First-principles data

PBEsol predicts that TiGeSiO₆ [P2] ((001) biaxial strain, ε = -3%) (remark: doubtful) has a harmonic mean of the directional hole effective masses of 2.515 m0. PBEsol gives Fe₂CoPd [Amm2] a N(E) within ~0.4 eV of EF of 0.923 states/eV per atom, a spin polarization around the Fermi energy of -65.48 % and a maximum local spin moment of 2.887 μ_B.